HSE predicts that the lithium–boron complex (Li$_{\mathrm{i}}$–B$_{\mathrm{Si}}$) in alpha-quartz silica (P3$_{2}$21) (charge +1, spin 1/2, about C1 symmetry, nucleus: Si with 4 O at 1.59 to 1.67 Å, 1.67 Å from the atom with the most spin) (remark: the isotropic part lacks core polarization) has a smallest-magnitude principal value of the ²⁹Si hyperfine tensor of 32.7 MHz, a ²⁹Si hyperfine parameter A$_{2}$ (principal values ordered by magnitude) of 34.9 MHz and a ²⁹Si A-tensor eigenvalue of greatest magnitude of 35.8 MHz.
ωB97M-V//r2SCAN+rVV10 gives the reaction Hf(CH3COO)2* + 2 Cl* → Hf vacancy + HfCl2(CH3COO)2(g) at a top Hf atom (originally bonded to 4 O and 3 Cl) on chlorinated monoclinic HfO$_{2}$($\bar{1}$11) surface at a Cl coverage of 9.2 nm⁻² (surface unit cell of 1.31 nm²) (remark: not checked against measurements; includes the strain of a crowded layer; may include a rearrangement of the surface) an etch product desorption energy of 3.19 eV.